| Compound | Symmetry | Case | Functional | Remark | Result |
|---|---|---|---|---|---|
| Ge(100)-(2×1), with one H on each dimer atom | - | etch step (*Ge)2(*GeH)Ge(OCH3) + H2O(g) → (*Ge)2Ge(OCH3)(OH) + *GeH2 (H2O breaking the Ge-Ge dimer bond), 1.28 nm² cell | HSE06-D3(BJ)//r2SCAN+rVV10 | not checked against measurements | binding energy of the reactant to the surface (negative if bound) -0.38 eV; reaction energy ΔEr (product relative to isolated reactants) -0.07 eV |
| nitrided Si(001)/SiO₂ stack | - | Si atom (bonded to 1 N at 1.75 Å, 1 S at 2.16 Å and 2 Si at 2.34 to 2.36 Å; bonded to the added S; 1.2 Å into the Si from the interface) at a regular Si-Si bond with added S (charge 0; 0.9 Å into the Si from the interface) in a stack | r2SCAN ΔSCF on HSE06 geometries | atoms' shifts narrowly missed their lab check; one small model of the interface; the frozen core made Si's shifts 12% too large in test molecules | ΔEB(Si 2p) relative to the same atom in the defect-free system 0.39 eV |
| amorphous In-Ga oxide (In:Ga = 1:5) | - | O atom (bonded to 1 In and 2 Ga; 3.69 Å from the defect) at interstitial H (charge -1; as a hydroxyl; nearest metals Ga at 2.2 Å, Ga at 2.3 Å, In at 2.7 Å, Ga at 3.3 Å and Ga at 3.6 Å) | LAK on r2SCAN geometries | such values missed their lab check; a learned potential made the glass; the structure isn't a minimum in HSE06; it may ionize in a larger cell; metals trap two of the electrons, and in HSE06 such forms are almost never as stable as charge +1 | electric quadrupole coupling constant C_Q of the O-17 nucleus 3.93 MHz |
| pristine (100)-oriented Si₀.₅Ge₀.₅ surface with p(2×2)-ordered asymmetric dimers | - | one impact of a neutral 15 eV Ar atom, incident along the normal, aimed at a point 0.1 Å from the highest atom, which is Ge, on a line that passes 0.09 Å from Ge at the top and 1.84 Å from Ge 1.7 Å below the top, slab at 0 K, at the moment of the greatest force on the projectile | PBEsol on r2SCAN geometries | not checked against measurements; one trajectory, not a mean | potential energy relative to the slab at rest and the projectile at infinity 8.85 eV |
| β-Si₃N₄(0001) functionalized with 6.0 OH and 6.0 NH per square nanometer | - | reaction O-H* + InMe3 → O-InMe2* + CH4 (first ligand exchange), 1.50 nm² cell | r2SCAN+rVV10 | - | ZPE correction to the activation energy relative to the adsorbed state -0.12 eV; ZPE contribution to the barrier height measured from the separated reactants -0.07 eV; ZPE correction to E_ads (before reaction) 0.04 eV; ZPE(separated products) − ZPE(separated reactants) 0.03 eV |
| HNMe2 adsorbed on GaAs(100)-(2×2), ending in As dimers with one H each | - | coverage 0.78 per nm², intact | r2SCAN+rVV10 | - | E_def(surface) 0.07 eV; adsorbate preparation energy 0.01 eV; interaction energy between the deformed adsorbate and the deformed surface -0.62 eV; non-local dispersion part of the adsorption energy -0.32 eV |
| amorphous SiO₂ surface with 4.1 OH groups per nm² | - | band of the N-C stretch of CH3 bonded to N (mixed with the C-C stretch of CH3 bonded to C; the lower in wavenumber of 2 such; one mode per cell) at the reacting site before the step (O)2Hf(NEtMe)2* + H2O → (O)2Hf(NEtMe)(OH)* + HNEtMe (earlier: Hf(NEtMe)4 binds at O-H and loses NEtMe as HNEtMe, then the grafted group loses NEtMe as HNEtMe to another O-H), 1.5 nm² cell | DFT-PBEsol | one small patch, and a learned potential made the glass | average length of the stretching bonds 1.449 Å |
| As segregant at the Σ3 (111)[11̄0] STGB in bcc Mo | - | one solute atom per 0.69 nm² | DFT-PBEsol | the same calculation in r2SCAN missed its lab check | minimum segregation energy over all sites, relative to a substitutional site in bulk Mo (negative if bound) -1.09 eV |
| a free-standing (112) film of 8 cation layers cut from tetragonal (P42/nmc) HfO2 | - | indexed on a 3.6 × 3.6 × 5.2 Å cell, with 3 HF taken up on each face per 36 Å² cell | r2SCAN on r2SCAN+rVV10 geometries | not checked against measurements; the bare film is only metastable; it may have no barrier to the lower form; only metastable | total-energy change on adsorption per HF added to the pristine slab (negative if stabilizing) -2.200 eV |
| aqueous-phase scission of the hafnium–oxygen bond in Hf(OH)₃-OHf(OH)₃ (a molecular model for HfO₂) by H₃PO₄ | - | no further explicit waters, etchant at 1 mol/L, a path on which the metal first binds the new group | ωB97M-V/SMD//B3LYP-D4 | this method missed its lab check; includes the metal's uptake of water; the metal may hold too few waters; forms with a further bridge, which can be much lower, were left out | relative Gibbs energy of the pre-reactive complex (25 °C, separated reactants as zero) -19.4 kJ/mol; free-energy difference at 25 °C (first intermediate, with the bond intact and a non-water entering group attached to the metal, minus separated reactants) -29.4 kJ/mol; ΔG of the second intermediate vs. separated reactants (bond intact, new ligand other than H2O on the metal, 25 °C) -79.9 kJ/mol; Gibbs free energy of the third intermediate (bond intact, new non-water ligand on the metal) relative to the separated reactants at 25 °C -58.1 kJ/mol; G_rel (TS4, Hf-O formation, 25 °C, zero at separated reactants) -44.4 kJ/mol; relative Gibbs energy of intermediate 4 with respect to the separated reactants, with the bond intact and a new group other than water on the metal, at 25 °C -86.9 kJ/mol |
| In-Ga-Zn oxide (amorphous, 5:1:3 metal atomic ratio) | - | O atom (bonded to 1 Ga and 3 Zn; 3.14 Å from the defect) at an O vacancy (charge +2; the missing O was bonded to 1 In, 1 Ga and 1 Zn; nearest metals Ga at 1.8 Å, Zn at 2.1 Å, In at 2.4 Å, Zn at 3.3 Å and In at 3.4 Å) | HSE06 on r2SCAN geometries | such values missed their lab check; a learned potential made the glass | electric quadrupole coupling constant C_Q of the O-17 nucleus -3.65 MHz |
| amorphous Ta₂O₅ with a surface OH concentration of 4.7 per nm² | - | reaction O-Ti(OiPr)3* + H2O → O-Ti(OH)(OiPr)2* + iPrOH (co-reactant's ligand exchange; following O-H* + Ti(OiPr)4 → O-Ti(OiPr)3* + iPrOH; the grafted Ti is bonded to two O and one OH of the surface), 1.27 nm² cell | r2SCAN+rVV10 | one patch of a glass that a learned potential made | Ti-O internuclear distance across the new bond in the optimized product structure 1.86 Å; H-O internuclear distance across the new bond in the optimized product structure 0.98 Å |
| bare Rh(111) surface | - | O atom (bonded to N) of intact adsorbed Co(CO)3(NO), coverage 1.01 per nm² | PBEsol ΔSCF on r2SCAN+rVV10 geometries | not checked against measurements; at best metastable, as a reacted form is lower; a charge-transfer final state, so the main line may lie higher | BE(O 1s) + Φ(adsorbate-free surface) − BE(O 1s, O bonded to N in Co(CO)₃(NO) gas) -2.27 eV |
| m-zirconium(IV) oxide | - | Hf substitutional on Zr next to a Nb substitutional on Zr, charge -1, spin 1, about C1 symmetry, nucleus: O with 3 Zr at 2.15 to 2.23 Å and 1 Nb at 2.28 Å, 2.28 Å from the atom with the most spin | DD-PBE0 on HSE06 geometries | - | ¹⁷O isotropic hyperfine coupling constant 0.61 MHz; uniaxial hyperfine constant b of the oxygen-17 nucleus (A∥ = a + 2b) 1.47 MHz; ¹⁷O NQCC 0.43 MHz; spin density integrated over the atom's Voronoi cell 0.046 electrons |
| AlN(0001) slab with three F adatoms per four first-layer Al atoms | - | surface Al atom (bonded to 3 N, and to Cl of the adsorbate; 1.8 Å below the adsorbate-free surface's top heavy atom; one of 2 alike) beside intact adsorbed SiH2Cl2, coverage 1.00 per nm² | r2SCAN ΔSCF on r2SCAN+rVV10 geometries | its lab check passed, but had no case like this; the slab has an unscreened polarization field; at best metastable, as a reacted form is lower; a bond of the surface opens | final-state (screening) contribution to the Al 2p3/2 binding energy shift from the substrate line 0.10 eV |
| an N vacancy near the interface of Si3N4 on the polar faces of Al0.25Ga0.75N | - | 5.0 Å into the amorphous Si3N4 from interface 1, the metal face, (0001), of Al0.25Ga0.75N against Si3N4, total charge +1, reaction: among the atoms of the N vacancy + H2, a step that breaks Si-N, Si-N and H-H and forms H-Si, N-Si, Si-H, Si-H and Si-N | HISS | one path at one site in one model; a more direct path may be much lower; the top is that of the reactants' approach, before the bond breaks; not checked against measurements | activation barrier in the forward direction 0.59 eV; activation energy of the reverse reaction 3.99 eV |
| Al8SbAs7 | F-43m | Si on Al's site, an ordered alloy, on the 16e site with 3 As + 1 Sb neighbours at a mean 2.49 Å | DD-RSH-CAM | this method missed its lab check | most positive stable charge state 1 e; minimum stable charge state 0.00 e |
| reaction Al(N(CH3)2)2(Me-amd)* → Al(N(CH3)2)2* + Me-amd* on Al-terminated NiAl(100) | - | Me-amd: N,N'-dimethylacetamidinate | rev-vdW-DF2 | this method puts whole depositions too far uphill | reaction energy E_rxn, non-interacting separate adsorbates -0.27 eV |
| amorphous Ga2O3 | - | O atom (neighbours Ga at 1.84 Å (which has 4 O), Ga at 1.84 Å (4 O), Ga at 1.90 Å (4 O)), defect-free, quenched sample 6, rearranged to a lower form, 1 eV broadening, energy scale calibrated to ZnO's measured peak | r2SCAN with a full core hole | not checked against measurements; a learned potential made the glass | σ_peak of the O K-edge absorption (single peak) 1.41 Mb |
| adsorbed CC(O)CHC(CF₂)O → adsorbed CCCHC(CF₂)O + adsorbed O on θ-CuAl₂(101) with Al/Cu termination | - | - | r2SCAN+rVV10//rev-vdW-DF2 | the same calculation in rev-vdW-DF2 missed its lab check | forward activation barrier from the adsorbed reactant 1.10 eV |
| gaseous Cr(OAc)3 | - | name: tris(acetato)chromium | G0W0@ωB97X-D3(BJ)//ωB97X-D3(BJ) | not checked against measurements | vertical ionization energy from occupied level 7 (counted from the HOMO, degenerate levels as one) 12.2 eV; vertical ionization energy from occupied level 8 (counted from the HOMO, degenerate levels as one) 12.8 eV; vertical ionization energy from occupied level 9 (counted from the HOMO, degenerate levels as one) 12.8 eV; vertical ionization energy from occupied level 10 (counted from the HOMO, degenerate levels as one) 13.8 eV; vertical ionization energy from occupied level 11 (counted from the HOMO, degenerate levels as one) 14.2 eV; vertical ionization energy from occupied level 12 (counted from the HOMO, degenerate levels as one) 14.3 eV |
| In-Ga-Zn oxide (amorphous, 1:1:4 metal atomic ratio) | - | O atom (bonded to 2 In and 2 Zn; 3.32 Å from the defect) at an O vacancy holding two H (charge 0; as two H on metals; the missing O was bonded to 2 In and 2 Zn; nearest metals In at 2.0 Å, Zn at 2.1 Å, Zn at 2.2 Å, In at 2.9 Å and Ga at 3.1 Å) | DFT-r2SCAN | not checked against measurements; a learned potential made the glass; with the core hole its sign may differ | initial-state O 1s core-level binding energy shift relative to the O average in the defect-free film -0.28 eV; change in the atom's initial-state O 1s binding energy on introducing the defect -0.10 eV |
| slab model of the monoclinic HfO₂ (001) surface (P21/c, free-standing, 6 cation layers) | - | 2×1 cell, bare, doped with 2 Sc for Hf and 1 O vacancy per 53 Å² cell, dopants in the outermost cation layer | r2SCAN on r2SCAN+rVV10 geometries | the same calculation in r2SCAN+rVV10 missed its lab check | E_seg, energy with the dopants at the segregated site minus that with them at the film center -0.900 eV per Sc |
| rutile (TiO₂)_16 cell with B occupying 3 of the Ti sites and 1 of the interstitial sites | - | lowest arrangement found, stress-free, space group P1, the ideal rutile cell's axes a ≤ b, single domain at 0 K and fixed strain | DFT-PBEsol | the same calculation in r2SCAN+rVV10 missed its lab check; the rutile cell can't hold a distortion that may lower it; the cell is polar, so this may be a frozen ferroelectric's response; undoped rutile TiO2 comes out much too soft | directionally averaged static relative permittivity εr 77.6; static κ along the a axis 84.7; static dielectric tensor component εbb 85.8; static dielectric constant along c 62.3 |
| gaseous NbCl5(C2H4)⁺ | - | doublet, rearranged, cation of: pentachloro(ethylene)niobium | ωB97X-D3(BJ) | - | d_min(Nb–Cl) 2.209 Å; d_min(Nb–C) 3.831 Å |
| ordered Hf₀.₅Zr₀.₅O₂ | Pc | W substitutional on Hf next to a H interstitial, net spin 0 μB at charge +3 and 1 μB at charge +2 | DD-r2SCAN | the pair isn't bound at some charges; from an extrapolated curve; such barriers missed their lab check, and real ones can be far lower | classical e⁻ capture barrier (CCD curve crossing, q_initial = +3) 1.40 eV |
| normal Si–Si bond carrying 2 additional F atoms close to the interface of Si₄O₅N₂ on Si(001) | - | 0.1 Å into the amorphous Si4O5N2 from interface 2 | HISS | one site in one model; one charge is only metastable; the same calculation in HSE06 missed its lab check | thermodynamic charge-state transition energy (+2/0) from the top of the silicon valence band -0.40 eV |
| zirconium(III) nitride | Fm3̄m | Pd interstitial | PBEsol on r2SCAN geometries | not checked against measurements; it pushes an atom of N off its site | dissolution energy of Pd, referenced to bulk Pd 8.37 eV |
| a-InGaO (In:Ga = 2:1) | - | O atom (neighbours In at 2.05 Å (which has 5 O), In at 2.06 Å (5 O), In at 2.16 Å (6 O); 2.6 Å from the defect) at an O vacancy (charge +2; the missing O was bonded to 4 In; nearest metals In at 2.3 Å, In at 2.4 Å, In at 2.5 Å, In at 2.8 Å and In at 3.0 Å), 1 eV broadening, energy scale calibrated to ZnO's measured peak | LAK with a full core hole on r2SCAN geometries | such values missed their lab check; a learned potential made the glass | O K-edge onset energy (σ = 0.25 Mb) 531.09 eV; intensity-weighted mean energy of the O K-edge absorption (528–548 eV) 538.38 eV; photon energy of the 1st of 4 absorption maxima at the oxygen K edge 532.1 eV; energy position of oxygen K-edge XANES peak 2 of 4 536.2 eV; energy of the 3rd of 4 peaks in the O K-edge XAS spectrum 538.1 eV; position of the 4th of 4 absorption peaks at the O K edge 545.1 eV |
| tantalum monoarsenide | I4₁md | free-standing 1.86 nm diameter [100] nanowire, 54 atoms per repeat, as Ta27As27 | DFT-r2SCAN | partly reconstructed from the ideal cut; magnetic here, unlike the bulk, perhaps spuriously | mean bond-length relaxation (d_relaxed − d_ideal)/d_ideal from the ideal cut 0.3 %; greatest width of the nanowire between atomic centres 17.7 Å |
| Sn on Ga's site with added H near the interface of amorphous Al2O3 on β-Ga2O3(-201) | - | 0.5 Å into the β-Ga2O3 from interface 1 | DFT-HSE06 | one site in one model; one charge is only metastable; this method missed its lab check | thermodynamic transition level ε(+2/+1) relative to the β-Ga₂O₃ VBM 4.23 eV |
| Si vacancy with added 4 H near the interface of SiO2 on the polar faces of 4H-SiC | - | 0.7 Å into the 4H-SiC from interface 1, the Si face, (0001), of 4H-SiC against SiO2 | DFT-r2SCAN | one site in one model; this method missed its lab check | length of the O-H bond, charge 0 0.963 Å; harmonic O-H stretch frequency at charge 0 3797 1/cm; anharmonic O-H stretch wavenumber, charge state 0 3624 1/cm; harmonic ν(O-D) at q = 0 2764 1/cm; O-D stretch frequency including anharmonicity, defect charge 0 2672 1/cm |